Calculations on CrFeLaO4 (space group R3m, #160) (using the LuFeCrO4 cell parameters) with PBE yield a density of states within about 0.2 eV of the Fermi level of 0.539 states/eV per atom, a spin polarisation near the Fermi level of -47.10 % and a largest spin moment on one atom of 3.684 μB.
With PET-MAD-S 1.6 (machine-learned potential), we obtain for In2FBr (space group P4/mmm) a lowest optical phonon at the zone centre (negative if imaginary) of -152.6 cm⁻¹.